At the DFT (r2SCAN) level, YReFe2B2 (space group R-3m) shows a modulus of rigidity (G) of 88.4 GPa and a Young modulus of 225 GPa.
According to DFT (r2SCAN), Ca3IrO6 (calcium iridium oxide) (space group P2_1/c, monoclinic) has a modulus of rigidity (G) of 62 GPa and a Young modulus of 161 GPa.
At the DFT (r2SCAN) level, BaLu2S4 (barium lutetium sulfide) (space group Pnma, orthorhombic) shows a modulus of rigidity (G) of 39 GPa and a Young modulus of 98 GPa.
At the DFT (r2SCAN) level, Cs2SrHgBi2 intermetallic (space group Pmc2_1, orthorhombic) shows a modulus of rigidity (G) of 7 GPa and a Young modulus of 18 GPa.
According to DFT (r2SCAN), Pd20Te7 (space group R-3) has a modulus of rigidity (G) of 23 GPa and a Young modulus of 66 GPa.
According to DFT (r2SCAN), KNbTe2 (potassium niobium telluride) (space group R-3m, rhombohedral) has a modulus of rigidity (G) of 19 GPa and a Young modulus of 48 GPa.
According to r2SCAN+rVV10, HgCd3Te4 (mercury cadmium telluride) (space group P-43m, cubic) has a modulus of rigidity (G) of 13 GPa and a Young modulus of 37 GPa.
According to DFT-PBEsol, V9Cr3Ni4 intermetallic (space group P-42m, tetragonal) has a modulus of rigidity (G) of 106 GPa and a Young modulus of 272 GPa.
At the DFT (r2SCAN) level, LiTa27O27 (lithium tantalum oxide) (space group P4/mmm, tetragonal) shows a modulus of rigidity (G) of 177 GPa and a Young modulus of 438 GPa.
According to DFT (r2SCAN), CoPd5Pb4Se4 (cobalt palladium lead selenide) (space group P2/m, monoclinic) has a modulus of rigidity (G) of 25 GPa and a Young modulus of 65 GPa.
According to DFT (r2SCAN), Cd4TlAs3 (cadmium thallium arsenide) (space group R-3m, rhombohedral) has a modulus of rigidity (G) of 21 GPa and a Young modulus of 54 GPa.
According to DFT (r2SCAN), TaRe2C2 (tantalum rhenium carbide) (space group P-3m1, trigonal) has a modulus of rigidity (G) of 177 GPa and a Young modulus of 457 GPa.
At the r2SCAN+rVV10 level, LiAc2AgAs2Te (space group R3m, rhombohedral) shows a modulus of rigidity (G) of 28 GPa and a Young modulus of 71.6 GPa.
According to r2SCAN+rVV10, MoH2F8 (space group Cmc21) has a modulus of rigidity (G) of 10 GPa and a Young modulus of 25 GPa.
At the DFT (r2SCAN) level, 3R-CuGaO2 shows a modulus of rigidity (G) of 66 GPa and a Young modulus of 177 GPa.
According to DFT (r2SCAN), μ-W6Co7 has a modulus of rigidity (G) of 125 GPa and a Young modulus of 322 GPa.